Relaxed structures from a DFT study of Co substituting for Si at the (101) twin boundary in C54 TiSi2

They can include metastable forms and reference structures, such as a clean host or a free molecule. Learned potentials proposed many of the starting structures, and made any amorphous part.

A bicrystal and its third vector (CoSi111Ti56, net moment 1.8 μB), relaxed in r2SCAN:
168
Lattice="8.228 4.885 0 -8.228 4.885 0 0 0 28.9554" pbc="T T T"
Si 2.458 2.665 0
Ti -3.069 2.87 0
Si -0.411 2.872 0
Si -6.573 5.105 0
Si 1.654 5.108 0
Si -3.704 5.314 0
Ti -1.045 5.313 0
Si 4.525 5.315 0
Ti 7.183 5.312 0
Si 2.46 7.55 0
Ti -3.068 7.755 0
Si -0.41 7.757 0
Ti 1.038 1.698 1.982
Ti -5.152 4.14 1.983
Si 0.288 4.138 2.041
Ti 3.076 4.141 1.982
Si -4.403 6.58 2.041
Ti 1.039 6.583 1.983
Si 3.826 6.58 2.041
Si 0.289 9.023 2.042
Si -1.757 1.706 2.069
Si -2.356 4.149 2.07
Si 5.871 4.149 2.07
Si -1.757 6.591 2.07
Si -0.307 0.541 4.137
Si -3.807 2.983 4.136
Ti -1.03 2.98 4.135
Si 1.759 2.954 4.101
Si 4.421 2.983 4.136
Si -5.872 5.397 4.101
Ti -3.084 5.423 4.134
Si -0.307 5.426 4.137
Si 2.356 5.396 4.101
Ti 5.145 5.423 4.134
Si 1.758 7.839 4.101
Ti -1.031 7.866 4.135
Si -2.363 1.817 6.212
Si 0.31 1.804 6.206
Si -4.424 4.247 6.205
Ti 1.029 4.244 6.183
Si 3.805 4.245 6.206
Si -1.751 4.26 6.211
Si 6.479 4.26 6.212
Ti -5.143 6.687 6.182
Si -2.365 6.703 6.211
Si 0.31 6.689 6.206
Ti 3.086 6.685 6.184
Ti 1.029 9.129 6.182
Ti -1.029 0.646 8.301
Ti -3.086 3.084 8.297
Si -0.312 3.085 8.282
Si 2.367 3.075 8.274
Ti 5.141 3.089 8.296
Si -6.477 5.516 8.271
Si -3.808 5.53 8.282
Ti -1.028 5.528 8.296
Si 1.747 5.514 8.27
Si 4.424 5.527 8.282
Si -0.311 7.973 8.28
Si 2.363 7.957 8.269
Ti 1.034 1.911 10.349
Ti -5.143 4.349 10.343
Ti 1.023 6.793 10.348
Si -1.758 1.929 10.389
Si 0.312 4.348 10.353
Ti 3.091 4.346 10.363
Si -2.354 4.362 10.373
Si 5.866 4.366 10.387
Si -4.408 6.795 10.371
Si -1.771 6.809 10.368
Si 3.805 6.789 10.353
Si 0.302 9.239 10.357
Si 1.765 3.178 12.418
Si -5.873 5.617 12.409
Si 2.346 5.621 12.417
Ti -1.023 8.091 12.447
Si 1.752 8.061 12.416
Si -0.309 0.756 12.471
Si -3.818 3.193 12.451
Ti -1.044 3.195 12.519
Si 4.48 3.173 12.539
Ti -3.094 5.616 12.457
Si -0.338 5.646 12.454
Ti 5.139 5.639 12.508
Si 0.422 2.024 14.478
Ti 3.079 2.012 14.477
Si -2.44 2.211 14.478
Ti -7.183 4.456 14.477
Si -4.511 4.466 14.477
Ti 1.041 4.469 14.477
Si 3.668 4.473 14.477
Si 6.52 4.558 14.478
Si -1.681 4.732 14.478
Si 0.3 6.917 14.477
Ti 3.047 6.912 14.477
Co -2.31 7.001 14.478
Ti -1.044 3.195 16.436
Si 4.48 3.173 16.416
Ti 5.139 5.639 16.447
Si -0.309 0.756 16.484
Si -3.818 3.192 16.504
Si 1.766 3.178 16.537
Si -5.872 5.617 16.546
Ti -3.094 5.616 16.498
Si -0.338 5.645 16.501
Si 2.346 5.621 16.538
Ti -1.023 8.091 16.508
Si 1.751 8.061 16.539
Si -1.757 1.928 18.566
Ti 1.034 1.912 18.606
Ti -5.143 4.35 18.612
Si 0.312 4.348 18.602
Ti 3.091 4.346 18.592
Si -2.354 4.362 18.582
Si 5.866 4.366 18.568
Si -4.409 6.796 18.583
Si -1.771 6.809 18.587
Ti 1.023 6.793 18.607
Si 3.805 6.789 18.602
Si 0.303 9.24 18.597
Ti -1.029 0.646 20.654
Ti -3.086 3.084 20.659
Si -0.311 3.085 20.674
Si 2.367 3.076 20.681
Ti 5.141 3.089 20.659
Si -6.477 5.516 20.684
Si -3.808 5.529 20.673
Ti -1.028 5.527 20.66
Si 1.747 5.515 20.685
Si 4.424 5.527 20.673
Si -0.311 7.973 20.675
Si 2.363 7.958 20.686
Si -2.364 1.816 22.743
Si 0.31 1.804 22.749
Si -4.424 4.247 22.75
Si 3.805 4.246 22.75
Si -1.751 4.26 22.744
Si 6.479 4.259 22.743
Si -2.365 6.702 22.744
Si 0.31 6.69 22.749
Ti 1.03 4.244 22.772
Ti -5.144 6.687 22.773
Ti 3.086 6.686 22.771
Ti 1.029 9.13 22.773
Si -0.308 0.54 24.819
Si -3.807 2.983 24.819
Ti -1.031 2.98 24.821
Si 4.421 2.983 24.82
Ti -3.083 5.423 24.821
Si -0.307 5.425 24.819
Ti 5.145 5.423 24.821
Ti -1.031 7.866 24.821
Si 1.758 2.954 24.855
Si -5.872 5.397 24.854
Si 2.356 5.397 24.854
Si 1.758 7.839 24.854
Si -1.756 1.706 26.886
Si -2.357 4.149 26.886
Si 0.289 4.138 26.915
Si 5.871 4.149 26.885
Si -4.403 6.581 26.915
Si -1.756 6.591 26.885
Si 3.826 6.58 26.914
Si 0.289 9.023 26.914
Ti 1.038 1.698 26.974
Ti -5.152 4.14 26.972
Ti 3.076 4.141 26.974
Ti 1.039 6.583 26.972

A bicrystal and its third vector (CoSi55Ti28, net moment 1.6 μB), relaxed in r2SCAN:
84
Lattice="8.228 0 0.0001 0 4.885 0 0.0005 0 28.9364" pbc="T T T"
Si 1.658 0.217 0.001
Si 4.527 0.428 0.002
Ti 7.184 0.426 0.001
Si 2.459 2.659 0.001
Ti 5.162 2.868 0.001
Si 7.819 2.87 0.001
Ti 1.039 1.696 1.979
Si 3.828 1.693 2.04
Si 0.291 4.136 2.04
Ti 3.08 4.138 1.979
Si 6.472 1.705 2.068
Si 5.875 4.147 2.068
Si 2.357 0.511 4.097
Ti 5.147 0.537 4.129
Si 7.925 0.54 4.134
Si 1.762 2.954 4.097
Si 4.422 2.982 4.133
Ti 7.199 2.98 4.13
Si 0.311 1.806 6.201
Ti 3.086 1.802 6.18
Si 5.865 1.814 6.204
Ti 1.032 4.246 6.179
Si 3.807 4.247 6.2
Si 6.48 4.257 6.204
Si 1.751 0.636 8.266
Si 4.421 0.642 8.279
Ti 7.202 0.644 8.287
Si 2.366 3.08 8.266
Ti 5.141 3.084 8.285
Si 7.918 3.088 8.277
Ti 1.027 1.912 10.346
Si 3.814 1.907 10.367
Si 6.46 1.918 10.364
Ti 3.094 4.344 10.354
Si 0.306 4.355 10.358
Si 5.87 4.352 10.364
Si 2.347 0.73 12.41
Si 1.761 3.171 12.418
Ti 7.204 3.214 12.449
Ti 5.125 0.731 12.451
Si 7.871 0.768 12.475
Si 4.488 3.166 12.536
Si 0.31 2.038 14.47
Ti 3.067 2.019 14.47
Co 5.948 2.09 14.469
Ti 1.033 4.462 14.47
Si 3.686 4.48 14.47
Si 6.499 4.633 14.47
Si 4.489 3.167 16.402
Si 2.348 0.729 16.529
Ti 5.125 0.731 16.488
Si 7.871 0.769 16.464
Si 1.761 3.171 16.521
Ti 7.204 3.214 16.491
Ti 1.028 1.912 18.593
Si 3.815 1.908 18.572
Si 6.46 1.918 18.576
Ti 3.095 4.344 18.585
Si 0.307 4.355 18.581
Si 5.87 4.353 18.576
Si 1.751 0.637 20.674
Si 4.421 0.643 20.661
Ti 7.202 0.644 20.652
Si 2.367 3.08 20.673
Ti 5.141 3.084 20.655
Si 7.919 3.088 20.663
Si 0.312 1.806 22.738
Si 5.866 1.814 22.736
Si 3.807 4.247 22.74
Si 6.481 4.257 22.735
Ti 3.087 1.802 22.759
Ti 1.032 4.246 22.76
Si 2.357 0.512 24.842
Ti 5.147 0.537 24.81
Si 7.926 0.54 24.805
Si 1.762 2.954 24.842
Si 4.422 2.982 24.807
Ti 7.2 2.98 24.809
Si 3.829 1.693 26.899
Si 6.472 1.705 26.871
Si 0.291 4.136 26.899
Si 5.875 4.147 26.871
Ti 1.039 1.696 26.96
Ti 3.08 4.138 26.961
